First-principles data

- SmO (Fm-3m, No. 225), at p = 3 GPa: LAK electronic DOS in a window of about ±0.2 eV centered on the Fermi energy 0.949 states/eV per atom, ⟨vF⟩ 1.403 10⁵ m/s, spin polarisation of the electronic states near the Fermi level 86.20 %, largest local spin magnetic moment μ_spin 5.426 Bohr magnetons
- ZrSnSe3Te (P3m1): PBE+D3(BJ) electronic DOS in a window of about ±0.2 eV centered on the Fermi energy 0.149 states/eV per atom
- TiCr2S4 (C2/m, No. 12): GGA-PBEsol electronic DOS in a window of about ±0.2 eV centered on the Fermi energy 0.517 states/eV per atom, spin polarisation of the electronic states near the Fermi level 27.24 %, largest local spin magnetic moment μ_spin 2.410 Bohr magnetons
- In2CuTe4 (I-4, No. 82), (100)-plane biaxial strain: +2%, cell clamped out of plane: GGA-PBEsol electronic DOS in a window of about ±0.2 eV centered on the Fermi energy 0.547 states/eV per atom, E_strain 4.325 meV atom⁻¹, average of the two in-plane principal stresses (tension taken as positive) 1.211 GPa